DFT results

According to HISS, CoIrRuNb (Pmmm) (6 GPa) (remark: without LO-TO splitting) has a maximum zone-center phonon frequency (no LO-TO splitting) of 254 1/cm.